Simulation summary

Formula & Symmetry & Case & Theory & Remark & Result \\
\hline
non-crystalline In–Ga–Zn oxide with [In]:[Ga]:[Zn] = 1:4:1 & - & O atom (bonded to 2 Ga and 2 Zn at 1.87 to 2.23 Å), defect-free, quenched sample 6 & r²SCAN with semicore states & such values missed their lab check; a learned potential made the glass & quadrupole coupling C_Q of ¹⁷O 4.11 MHz \\
cubic CdTe & - & Cl$_\text{Te}$–V$_\text{Cd}$, charge -1, atom: Te with 3 Cd at 2.77 to 2.79 Å, 2.5 Å from the defect & r²SCAN ΔSCF & such values missed their lab check, which had only other elements & core-level Te 3d binding-energy shift (relative to the perfect crystal) -0.74 eV; initial-state part of the Te 3d shift (relative to the perfect crystal) -0.75 eV; final-state (screening) part of the Te 3d shift (relative to the perfect crystal) 0.01 eV \\
HfZrO$_{4}$ & P-1, No. 2 & Au$_\text{i}$, an ordered alloy & HSE06 & a further charge may be stable; a lower state may be missing; the carriers may be the host's own; this method missed its lab check & highest stable charge 3 e \\
MgZnO$_{2}$ & Pmc2$_{1}$, No. 26 & C$_\text{Zn}$, an ordered alloy, with the pure elements as reservoirs & rev-vdW-DF2 with HSE06 band edges & not checked against measurements & formation energy with Fermi level in mid gap 2.49 eV; most stable charge with Fermi level in mid gap 2 e \\
α-cristobalite SiO2(101) with 4.9 single silanols per nm² & - & band of the O-H stretch of OH bonded to Hf and Si (one mode per cell) at the reacting site before the step O-HfCl2(OH)* + H2O → O-HfCl(OH)2* + HCl (earlier: HfCl4 binds at O-H and loses Cl as HCl, then H2O replaces the grafted group's Cl with OH, releasing HCl), 1.6 nm² cell & rev-vdW-DF2 & such values missed their lab check in r2SCAN+rVV10 & harmonic wavenumber 3584 cm-1 \\
Mo(acac)3(ads) → Mo(CH$_{3}$C(O)CC(CH$_{3}$)O)(acac)2(ads) + H(ads) on B-precovered Mo(110) (24.0 B/nm²) & - & 1.75 nm² cell, acac: acetylacetonate & optB88-vdW//rev-vdW-DF2 & the same calculation in rev-vdW-DF2 missed its lab check on clean surfaces' barriers; the search may have missed a lower arrangement of the layer; the clean surface was searched harder than the layer; it binds differently on the clean surface & energy of the transition state less that on the clean surface, both relative to the gas 4.43 eV \\
tetragonal P42/nmc ZrO$_{2}$ with Ti substituting 12.5% of the cations & - & clamped to the polar phase's (001) plane at +2% biaxial strain, in its own lowest orientation, one quasi-random Zr28Ti4O64 cell & LDA & the same calculation in r2SCAN+rVV10 missed its lab check; the tetragonal cell is distorted, and is tetragonal only on average & energy relative to the polar Pca21 film -0.9 meV per formula unit \\
Ag_i in amorphous Zr$_{2}$Al$_{2}$O$_{7}$ & - & charge +2, Fermi level at mid-gap, mean over cells' lowest sites & r²SCAN+rVV10 on r²SCAN geometries & not checked against measurements; a learned potential made the glass & solution energy (against bulk Ag) 3.15 eV; solution energy (against a free Ag atom) -0.02 eV \\
the gas-phase dissociation Ni(OH)(iPr-amd)⁺ → Ni(iPr-amd)⁺ + OH & - & iPr-amd: N,N'-diisopropylacetamidinato & ωB97M-V//ωB97X-D3(BJ) & not checked against measurements; a ground state's spin is unsure & dissociation energy at 0 K 2.86 eV \\
CaTiO$_{3}$ perovskite (1 W_Ti + 1 Ca vacancy per 8 f.u.) & - & lowest arrangement found, stress-free, space group P1, pseudocubic axes a ≤ b ≤ c & r²SCAN+rVV10 & not checked against measurements; the perovskite cell's tilts and polarity may come from its cation order; includes local shifts around the defects & mean polar displacement of Ti along a 0.039 Å; mean polar displacement of Ti along b 0.031 Å; mean polar displacement of Ti along c 0.060 Å \\
alpha-Al2O3 & R-3c & Ge on Al's site next to a vacancy of Al, charge -1, spin 1/2, about C1 symmetry, nucleus: Ge with 6 O at 1.84 to 1.95 Å, part of the defect, 7.94 Å from the atom with the most spin & HSE06 & - & quadrupole coupling eQVzz/h of ⁷³Ge -8.23 MHz; field-gradient asymmetry η 0.14; net spin on the atom (in its Voronoi cell) 0.000 electrons \\
surface dissociation step CH$_{3}$CH(CH$_{2}$)NCHCNC(CH$_{3}$)CH$_{3}$* + * → CH$_{3}$CH(CH)NCHCNC(CH$_{3}$)CH$_{3}$* + H* on Co/Si-terminated CoSi$_{2}$(110) & - & - & optB88-vdW//rev-vdW-DF2 & the same calculation in rev-vdW-DF2 missed its lab check & activation barrier from the adsorbed reactant 0.59 eV \\
Al(C$_{2}$H$_{5}$)$_{3}$Cl* on Al-terminated Ni$_{2}$Al$_{3}$(10-11) & - & - & rev-vdW-DF2 & - & shortest bond from adsorbate C to surface Al 2.09 Å; shortest bond from adsorbate Cl to surface Al 2.49 Å; longest Al-C bond length within the adsorbate 2.31 Å; longest C-C bond length within the adsorbate 1.54 Å; Al-Cl bond length within the adsorbate 2.31 Å \\
gaseous YCl3(SMe2) & - & name: trichloro(dimethyl sulfide)yttrium & binary-encounter-Bethe (BEB) theory on G0W0 levels//ωB97X-D3(BJ) & not checked against measurements & total electron-impact ionization cross section at 100 eV 23.4 Å²; total electron-impact ionization cross section at 200 eV 18.0 Å²; total electron-impact ionization cross section at 500 eV 10.3 Å²; total electron-impact ionization cross section at 1000 eV 6.16 Å² \\
ZrSiO$_{4}$ & I4$_{1}$/amd, No. 141 & P$_\text{Si}$–H$_\text{i}$, charge -1, spin 1/2, about C1 symmetry & DD-PBE0 on HSE06 geometries & this charge is never the stable one & net spin on all the H atoms 0.00 electrons; net spin on all the O atoms 0.21 electrons; net spin on all the P atoms 0.01 electrons; net spin on all the Si atoms 0.02 electrons; net spin on all the Zr atoms 0.76 electrons \\
wurtzite ZnO & P6$_{3}$mc, No. 186 & N$_\text{O}$–Si$_\text{Zn}$, charge +1, Cs symmetry, local vibrational mode: the 3rd highest of 10, mainly a stretch of O-Si & r2SCAN & - & share of the mode's kinetic energy (on the defect's Si) 0.43; share of the mode's kinetic energy (on an O 1.69 Å from the defect's Si, the highest in share of 3 such) 0.33; share of the mode's kinetic energy (on an O 1.69 Å from the defect's Si, the 2nd highest in share of 3 such) 0.12; share of the mode's kinetic energy (on an O 1.69 Å from the defect's Si, the 3rd highest in share of 3 such) 0.08; angle of the motion from the c axis (for the defect's Si) 20 degrees \\
bixbyite In$_{2}$O$_{3}$ & Ia-3, No. 206 & C$_\text{O}$–Ti$_\text{In}$, charge +1, on the In site with 6 O at 2.13 to 2.23 Å, atom: Ti with 1 C at 1.94 Å and 5 O at 2.00 to 2.10 Å, part of the defect & r2SCAN & - & Bader charge of Ti (ground state) 2.07 e \\
gaseous SnHBr2 & - & name: dibromohydridotin & G0W0@ωB97X-D3(BJ)//ωB97X-D3(BJ) & not checked against measurements & binding energy of occupied level 1 (counted from the highest, with levels of like energy grouped) 9.0 eV; binding energy of occupied level 2 (counted from the highest, with levels of like energy grouped) 10.8 eV; binding energy of occupied level 3 (counted from the highest, with levels of like energy grouped) 11.0 eV; binding energy of occupied level 4 (counted from the highest, with levels of like energy grouped) 11.3 eV; binding energy of occupied level 5 (counted from the highest, with levels of like energy grouped) 11.7 eV; binding energy of occupied level 6 (counted from the highest, with levels of like energy grouped) 12.2 eV \\
non-crystalline Ga-Zn oxide of metal composition Ga:Zn = 1:1 & - & nearest metal to an H on metal at an O vacancy holding one H (charge -1; with two electrons trapped on metals) & LAK ΔSCF on r²SCAN geometries & not checked against measurements; a learned potential made the glass; without the cell's charged background, about 0.2 eV higher per unit of positive charge; some sites may ionize in a larger cell; some sites aren't minima in HSE06; some sites include a lasting rearrangement of the glass & core-level Zn 2p binding-energy shift (relative to its element's mean in the defect-free film, mean over 11 sites where that is Zn) -0.04 eV; core-level Zn 2p binding-energy shift (relative to its element's mean in the defect-free film, lowest of 11 sites where that is Zn) -0.55 eV; core-level Zn 2p binding-energy shift (relative to its element's mean in the defect-free film, highest of 11 sites where that is Zn) 0.56 eV \\
non-crystalline Ga-Zn oxide of metal composition Ga:Zn = 2:1 & - & 48 Ga atoms, defect-free, quenched sample 5 & r2SCAN & not checked against measurements; a learned potential made the glass & standard deviation over atoms of the initial-state Ga 1s shift 0.24 eV; lowest initial-state Ga 1s binding-energy shift (relative to their mean) -0.49 eV; highest initial-state Ga 1s binding-energy shift (relative to their mean) 0.42 eV \\
one P atom on free-standing single-layer 1H-MoS$_{2}$ bearing one top-face O-for-S substitution & - & where it lands from above & r²SCAN+rVV10 & - & harmonic wavenumber of the guest with the sheet held still (highest mode) 475 cm-1; harmonic wavenumber of the guest with the sheet held still (2nd highest mode) 282 cm-1; harmonic wavenumber of the guest with the sheet held still (3rd highest mode) 154 cm-1 \\
hydroxylated monoclinic HfO$_{2}$(001) (7.6 bridging OH per nm²) with adsorbed Cl$_{2}$ & - & coverage 0.95 per nm², intact & rev-vdW-DF2//r²SCAN+rVV10 & not checked against measurements & adsorption energy (negative if bound) -0.55 eV \\
amorphous In-Ga-Zn oxide (In:Ga:Zn = 2:3:1) & - & O atom (bonded to 2 In and 1 Ga; 2.74 Å from the defect) at interstitial H (charge +1; as a hydroxyl; nearest metals Ga at 2.5 Å, In at 2.7 Å, In at 2.9 Å, Zn at 3.1 Å and Ga at 3.1 Å) & r2SCAN & such values missed their lab check; a learned potential made the glass & quadrupole coupling C_Q of ¹⁷O -3.47 MHz; field-gradient asymmetry η 0.77 \\
a shorted capacitor of polar (Pca21) HfO2 (001) between Mo(110) electrodes & - & 8 cation planes thick, bcc Mo strained to fit the film, abrupt single-domain model, polarization counted from cubic fluorite, with 1/2 O removed for each outermost cation at its top interface, polarized toward the top interface, planes counted from the interface that the polarization points away from & r²SCAN+rVV10 & not checked against measurements & mean cation Bader charge in cation plane 7 2.64 e; mean cation Bader charge in cation plane 8 2.04 e \\
a Si dangling bond (backed by three C) near the interface of nitrided SiO2 on the polar faces of 4H-SiC & - & 0.7 Å into the 4H-SiC from interface 1, the Si face, (0001), of 4H-SiC against nitrided SiO2, total charge +1, reaction: Si-H → bare Si + H on a nearby anion & r²SCAN + transition-state theory with a kT/h prefactor & one path at one site in one model; the same calculation in HSE06 missed its lab check & log10 of the zero-point-corrected reverse rate per second (at 125 °C) 4.9; log10 of the zero-point-corrected reverse rate per second (at 400 °C) 8.4 \\
aqueous cleavage of the Si-O bond of Si-OH at a corner of the cage Si4O6, whose other corners bear H (a cluster model of SiO2) by water (helped by H3PO4) & - & 3 further explicit waters, etchant at 1 mol/L, associative path & PBE0-D3(BJ)/SMD//B3LYP-D4 & this method missed its lab check; in ωB97M-V/SMD it lies below a neighboring minimum, so is no barrier from that side; a structure keeps a stray imaginary mode & Gibbs energy of the second transition state relative to the separated reactants (2 H transfers, 25 °C) 49.1 kJ/mol \\
anatase TiO2 with 1 W for Ti and 2 N for O in 16 formula units & - & lowest arrangement found, stress-free, space group Pm, the ideal anatase cell's axes a ≤ b & r²SCAN+rVV10 & this method missed its lab check & soft-mode frequency along a 247 cm-1; soft-mode frequency along b 220 cm-1; soft-mode frequency along c 336 cm-1; soft-mode share of the ionic permittivity along a 0.69; soft-mode share of the ionic permittivity along b 0.10; soft-mode share of the ionic permittivity along c 0.54 \\
the reaction Ru(dmbd)(CO)3* → Ru(CH3C(CH)C(CH2)CH3)(CO)3* + H* on Ru(10-15) precovered with 5.9 O per nm² & - & 1.69 nm² cell, dmbd: 2,3-dimethylbutadiene & rev-vdW-DF2 & this method missed its lab check on clean surfaces' barriers; the search may have missed a lower arrangement of the layer; the clean surface was searched harder than the layer; it binds differently on the clean surface & energy of the transition state less that on the clean surface, both relative to the gas 2.27 eV \\
Ni$_{3}$Si & Pm-3m, No. 221 & Ni diffusion via vacancies, self-diffusion & PBEsol on r²SCAN geometries & not checked against measurements; an upper bound; activation energies built on it missed their lab check & migration barrier (in all three dimensions) 1.14 eV \\
Pd_i in amorphous Mo$_{2}$C & - & relaxed from the largest voids, mean over sites & r2SCAN & this method missed its lab check; a learned potential made the glass; other atoms move most in some hops; some hops don't start from their lowest state; single hops understate the barrier to diffusion & barrier of the easiest single hop 1.78 eV; solution energy at the easiest hop's saddle (against bulk Pd) 3.23 eV \\
one P atom on free-standing monolayer 1H-WS2 with one S vacancy in the upper face & - & - & HSE06-D3(BJ) on r²SCAN+rVV10 geometries & r2SCAN+rVV10 missed the one such barrier measured; bonds of the sheet break open; new bonds form within the sheet; a lower path may be missing; partly strain, at r2SCAN+rVV10's lattice constant & energy relative to the free atom (at the transition state for passing through) 1.65 eV; energy relative to an adatom on the pristine sheet (at the transition state for passing through) 2.33 eV \\
a 5-atom Ti cluster on bare rutile TiO2(110) & - & unreacted with the surface & r²SCAN+rVV10 & this method missed its lab check; rests on an intact structure that is metastable against reacting with the surface; depends on the slab's thickness & energy of the heaped or upright form less the flat-lying form -0.71 eV \\